DFT results

r2SCAN+rVV10 run on Tl4Sc3NpTe8 [R-3m] finished: ΔE to next VB (same spin) = 0.29 eV
DFT (r2SCAN) run on YVMnGe2 [I-4m2] finished: volume = 18 Å³/atom
DFT (r2SCAN) run on Ce2Ni7P4 [Pmn21] finished: Ni–P nearest-neighbor distance = 2.14 angstrom, Ce–P nearest-neighbor distance = 2.87 angstrom
r2SCAN+rVV10 run on C13H4O2S5 [P-1] finished: mean Bader effective charge Q_B of C = 0.02 e, mean Bader effective charge Q_B of H = 0.09 e, mean Bader effective charge Q_B of O = -1.15 e, mean Bader effective charge Q_B of S = 0.32 e
DFT (r2SCAN) run on Ti5La4O2S12 [Amm2, No. 38] finished: average QTAIM atomic volume of La = 19.8 Å³, average QTAIM atomic volume of Ti = 9.5 Å³, average QTAIM atomic volume of O = 12.0 Å³, average QTAIM atomic volume of S = 25.3 Å³
r2SCAN+U run on MnCsP6O18 [P-1, No. 2] finished: conduction-band density-of-states effective mass = 13 mₑ, effective density of states in the conduction band at 300 K = 1.1e+21 per cm³, spacing of the two lowest conduction bands in the spin channel of the CBM = 0.00 eV, exchange splitting between the conduction band minima of the two spin channels = 0.27 eV, valence-band hole effective mass = 44 mₑ, hole DOS mass m_dh = 10 mₑ
DFT (r2SCAN) run on GaPt9Cr2 [P4/mmm, No. 123] finished: electric field gradient V_zz at Ga = 0.00 ×10²¹ V/m²
r2SCAN shifted to the HSE06 gap run on Zn6K2O7 [P4_2/mnm, No. 136] finished: calculated onset energy in excess of the band gap E_g = 0.14 eV, photon energy at which the direct absorption coefficient reaches 10 μm⁻¹ = 3.84 eV, optical absorption coefficient for vertical transitions at a wavelength of 589 nm = 0.00 per μm, limiting efficiency of a 0.5-micrometre-thick solar cell based on the direct absorption spectrum = 8.2 %
DFT (r2SCAN) run on Ag2Li3Ge3 [Pn-3m, No. 224] (remark: metallic, and in good metals electrons carry most of the heat) finished: ratio of bulk modulus to shear modulus = 2.48, speed of sound (longitudinal) = 4.14 km/s, speed of sound (transverse waves) = 2.12 km/s, Debye sound velocity v_D = 2.38 km/s, Debye temperature = 280 K, minimum phonon thermal conductivity = 0.73 W/m·K
DFT (r2SCAN) run on NbScSb [Pnma, No. 62] finished: average QTAIM atomic volume of Sc = 12.4 Å³, average QTAIM atomic volume of Nb = 20.6 Å³, average QTAIM atomic volume of Sb = 30.5 Å³
DFT (r2SCAN) run on In3Zn2Sr2 [Cmcm, No. 63] finished: number of electrons in occupied 3d states per Zn atom = 10, barycentre of the filled part of the Zn 3d band referenced to the Fermi energy = -7.28 eV, number of electrons in occupied 5s states per In atom = 1.4, barycentre of the filled part of the In 5s band referenced to the Fermi energy = -5.47 eV, number of electrons in occupied 5p states per In atom = 3.0, barycentre of the filled part of the In 5p band referenced to the Fermi energy = -1.79 eV
DFT (r2SCAN) run on SnGa2Rh [Cmcm, No. 63] finished: number of electrons in occupied 5s states per Sn atom = 1.4, barycentre of the filled part of the Sn 5s band referenced to the Fermi energy = -7.32 eV, number of electrons in occupied 5p states per Sn atom = 2.1, barycentre of the filled part of the Sn 5p band referenced to the Fermi energy = -4.23 eV